According to ωB97X-D3(BJ), the vapor-phase conversion of AlH(CH₃)₂ and CH₃ into AlH(CH₂)(CH₃) and CH₄ by an abstraction mechanism has a length of the reacting C–H bond in the first reactant of 1.11 Å, a BO_Mayer(C–H) of the reacting bond in reactant 1 of 0.93, a Hirshfeld atomic charge on aluminum in reactant 1 of 0.55 e and a q_Hirshfeld(C) at the reaction site in the first reactant of -0.32 e.